Simulation summary

TiCu4 (I4/m), biaxial ε_∥ = +1.5%, (001) plane | PBEsol+DMFT | largest persistent d-electron local moment in the paramagnet: 0.228 μ_B | maximum equal-time d-shell moment: 1.685 μ_B | quasiparticle mass renormalization: 1.193
AuBi2S3F (P21/m), fixed AgBi2S3F cell | PBEsol | mean nearest-neighbor separation: 2.616 Å | average distance from the Au site to its 8 nearest neighbors: 2.782 Å
NbW2Re4 (I4mm) | r2SCAN | calculated E_gap: 0.0 eV
Sc4AsSe3 (I4/mmm) | HSE06 | elastic stiffness constant C33: 183.7 GPa | elastic stiffness constant C44: 35.34 GPa | ν_H: 0.264 | longitudinal acoustic velocity (polycrystalline average): 5.560 km/s | speed of sound (shear waves, polycrystal): 3.148 km/s | Debye temperature from elastic constants: 382.7 K
Li3UO4 (I4/mmm) | PBEsol0 | net magnetic moment μ: 0.1 μB per atom
Sc2MnGeO6 (R3) | r2SCAN | net magnetic moment μ: 0.5 μB per atom
Nb2Co2In (P4/mbm), [100] axis strained uniaxially by +1.5% | r2SCAN | length of lattice vector c: 3.053 Å | mass per unit volume: 9.126 g/cm3 | mean nearest-neighbor separation: 2.584 Å | minimum distance from Nb to its nearest neighbors: 2.562 Å | longest Nb bond length in the first coordination shell: 2.611 Å | mean strain normal to the load axis: -0.506 %
MoPt4 (I4/m), biaxial ε_∥ = +2.4%, (001) plane | PBEsol+DMFT | largest persistent d-electron local moment in the paramagnet: 0.143 μ_B | maximum equal-time d-shell moment: 1.807 μ_B | quasiparticle mass renormalization: 1.044
C10H4Bi2S2 (P21/c) | rVV10 | calculated E_gap: 0.0 eV
M'-LuTaO4, biaxial ε_∥ = -1.5%, (010) plane | r2SCAN | directionally averaged hole effective mass (harmonic mean): 2.218 m₀ | median optical excitation energy: 9.391 eV | ΔE vs. the undeformed cell: 7.284 meV per atom | avg. in-plane stress (+ = tension): -5.966 GPa
TiPdPb (F-43m) | PBEsol | bulk elastic modulus: 121 GPa
pyrite-type SnO2, +3.38% [110]/[001] shear strain | revTPSS (remark: doubtful) | directionally averaged hole effective mass (harmonic mean): 2.213 m₀
Cd3STe2 (Imm2), biaxial ε_∥ = -2%, (001) plane | r2SCAN | longest Cd bond length in the first coordination shell: 2.824 Å | perpendicular strain ε_⊥ along the (001) normal: 2.794 %
Pd2Te3 (R-3m) | r2SCAN+D3(BJ) | calculated E_gap: 0.0 eV
Hf5Mo4 (P-3m1) | r2SCAN | bulk elastic modulus: 148 GPa
ordered ZnS0.625Se0.25Te0.125 (P3m1) | Stillinger-Weber (force field) | V/N: 22 Å³/atom